Ta in place of Al at the 180° domain wall on (11-20) in wurtzite AlN, the armchair inversion boundary, charge +2, one defect per 107 Å² of wall, wall moving held flat | PBEsol on r2SCAN+rVV10 geometries (remark: not checked against measurements) | domain-wall propagation barrier in the absence of the defect, at equal wall area 1.873 eV
Al in place of Hf at the 180° domain wall on (010) in polar orthorhombic (Pca21) HfO2, with the tetragonal pattern reversed and the polar layers in register, which is locally Pbca, at +1% biaxial strain across the polar axis, charge -1, defect at (0, 0, 0) of the non-polar parent's cell, one defect per 53 Å² of wall, wall moving with oxygen crossing the cation plane | LDA on r2SCAN+rVV10 geometries (remark: not checked against measurements) | domain-wall propagation barrier in the absence of the defect, at equal wall area 0.855 eV
proton bound to O at the 180° domain wall on (11-20) in R3c LiNbO3, Y wall, defect charge +1, fractional position (0.625, 0.875, 0.25) in the non-polar parent's rhombohedral cell, areal density one defect per 82 Å² | r2SCAN on r2SCAN+rVV10 geometries (remark: not checked against measurements) | domain-wall propagation barrier in the absence of the defect, at equal wall area 0.214 eV
bismuth impurity occupying the lead site at a head-to-tail 90° domain wall parallel to (101) in the tetragonal phase of PbTiO3, net defect charge +1, site x = 0, y = 0, z = 0 in the nonpolar parent's cell, 89 Å² of domain boundary per defect | PBEsol on r2SCAN+rVV10 geometries (remark: not checked against measurements; a lower bound) | domain-wall propagation barrier in the absence of the defect, at equal wall area 0.047 eV
O dopant on the N sublattice at the (21-30)-plane 180° domain wall in wurtzite AlN, IDB*, 1 kink/2½ cells, kinks shift with the DW step, ε_biaxial = +4% ⊥ polar axis, q = +1, 1 defect/83 Å² of DW | LDA on r2SCAN+rVV10 geometries (remark: not checked against measurements) | domain-wall propagation barrier in the absence of the defect, at equal wall area 0.598 eV
C dopant on the N sublattice at the (21-30)-plane 180° domain wall in wurtzite AlN, IDB*-type boundary kinked every 2½ cells, advancing by displacement of its kinks, defect in the -1 charge state, 82 Å² of wall per defect | r2SCAN+rVV10 (remark: not checked against measurements) | domain-wall propagation barrier in the absence of the defect, at equal wall area 1.025 eV
Sr on the Hf sublattice at the 180° domain boundary on (100) in polar orthorhombic HfO2 (Pca2_1, No. 29), with the tetragonal pattern reversed and the polar layers in register, charge -2, defect at (0, 0, 0) of the non-polar parent's cell, one defect per 51 Å² of wall, wall moving with oxygen crossing the cation plane | r2SCAN+rVV10 (remark: not checked against measurements) | domain-wall propagation barrier in the absence of the defect, at equal wall area 0.097 eV
Ga dopant on the Zn sublattice at the (21-30)-plane 180° domain wall in wurtzite ZnO, IDB*-type boundary kinked every 2½ cells, advancing by displacement of its kinks, defect in the +1 charge state, 89 Å² of wall per defect | HSE06 on r2SCAN+rVV10 geometries (remark: not checked against measurements) | domain-wall propagation barrier in the absence of the defect, at equal wall area 0.486 eV
Ge dopant on the Al sublattice at the (11-20)-plane 180° domain wall in wurtzite AlN, armchair IDB, q = +1, 1 defect per 107 Å² of wall, rigid planar wall motion | HSE06 on r2SCAN+rVV10 geometries (remark: not checked against measurements) | domain-wall propagation barrier in the absence of the defect, at equal wall area 2.017 eV
Sc in place of Al paired with O in place of N at the 180° domain wall on (21-30) in wurtzite AlN, an IDB* with a kink every 2½ cells, whose step moves those kinks, charge +1, defect at (0.333, 0.667, 0) and (-0.333, 0.333, 0) of the non-polar parent's cell, one defect per 123 Å² of wall | r2SCAN+rVV10 (remark: not checked against measurements) | domain-wall propagation barrier in the absence of the defect, at equal wall area 1.518 eV
N on the O sublattice at the 180° domain boundary on (010) in polar orthorhombic Hf0.5Zr0.5O2 (Pca2_1, No. 29), with the tetragonal pattern reversed and the polar layers in register, which is locally Pbca, cations ordered in planes that alternate along c, at +1% biaxial strain across the polar axis, charge -1, defect at (0.25, 0.25, 0.25) of the non-polar parent's cell, 4-fold O site, one defect per 53 Å² of wall, wall moving with oxygen crossing the cation plane | HSE06 on r2SCAN+rVV10 geometries (remark: not checked against measurements) | domain-wall propagation barrier in the absence of the defect, at equal wall area 0.897 eV
positively charged hydrogen interstitial bound to N at the 180° domain wall on the (21-30) plane of wurtzite GaN, IDB*-type boundary kinked every 2½ cells, advancing by displacement of its kinks, defect in the +1 charge state, 87 Å² of wall per defect | r2SCAN on r2SCAN+rVV10 geometries (remark: not checked against measurements) | domain-wall propagation barrier in the absence of the defect, at equal wall area 1.135 eV
S dopant on the N sublattice at the (11-20)-plane 180° domain wall in wurtzite AlN, armchair IDB, q = +1, 1 defect per 107 Å² of wall, rigid planar wall motion | r2SCAN+rVV10 (remark: not checked against measurements) | domain-wall propagation barrier in the absence of the defect, at equal wall area 2.042 eV
indium on the lithium sublattice at the 180-degree (11-20) domain wall in R3c-phase LiNbO3, Y wall, defect charge +2, fractional position (0.25, 0.25, 0.25) in the non-polar parent's rhombohedral cell, areal density one defect per 82 Å² | r2SCAN+rVV10 (remark: not checked against measurements) | domain-wall propagation barrier in the absence of the defect, at equal wall area 0.212 eV
vacancy of O at the 180° domain wall on (11-20) in R3c LiNbO3, Y wall, defect charge +2, fractional position (0.875, 0.25, 0.625) in the non-polar parent's rhombohedral cell, areal density one defect per 82 Å² | LDA on r2SCAN+rVV10 geometries (remark: not checked against measurements) | domain-wall propagation barrier in the absence of the defect, at equal wall area 0.141 eV
Nb dopant on the Ga sublattice at the (10-10)-plane 180° domain wall in wurtzite GaN, IDB*-type inversion domain wall (zigzag), defect in the +2 charge state, areal defect density 1/99 Å⁻², flat-wall migration | HSE06 on r2SCAN+rVV10 geometries (remark: not checked against measurements) | domain-wall propagation barrier in the absence of the defect, at equal wall area 3.425 eV